Calculated properties

hydroxylated α-Al2O3(0001), with 15.3 bridging OH per nm², C atom (in C4FeO4; bonded to O and Fe; C-O 1.15 Å, C-Fe 1.79 Å; one of 2 alike) of the adsorbed product of the step Fe(CO)5 → Fe(CO)4* + CO, coverage 0.73 per nm²; HSE06 ΔSCF on r2SCAN+rVV10 geometries (remark: not checked against measurements; the product may have lower forms; less sure, as electrons probably drifted into a level that the hole pulls down); core-level C 1s binding-energy shift (relative to C bonded to O and Fe in gaseous Fe(CO)5, a mean over 5 such atoms) -2.05 eV
amorphous In2O3, 72 In atoms, defect-free, quenched sample 7; r2SCAN (remark: not checked against measurements; a learned potential made the glass); SD over atoms of the In 1s chemical shift (initial state) 0.28 eV; minimum initial-state ΔBE(In 1s) referenced to the average BE -0.72 eV; highest In 1s binding energy shift from the atoms' average in the initial-state approximation 0.50 eV
IrO2 (iridium(IV) oxide) (#136), Pd impurity, rich limits from the elemental reference phases or the onset of spontaneous vacancy formation, neglecting secondary compound phases; RPBE on r2SCAN geometries (remark: not checked against measurements); Ir-rich equilibrium activation enthalpy of interstitial diffusion, with its most stable site as the zero of energy 4.12 eV; O-rich equilibrium activation enthalpy of interstitial diffusion, with its most stable site as the zero of energy 5.95 eV
reactant complex of the gas-phase reaction MoO2(acac)2 + SiH(NH2)3 → MoH(O)(OSi(NH2)3)(acac)2, singlet; second reactant: a molecular model of a hydride on nitride; surface modeled: silicon nitride; acac: acetylacetonate; r2SCAN-D4//ωB97X-D3(BJ) (remark: not checked against measurements); enthalpy relative to the separated reactants at 298 K -29.3 kJ/mol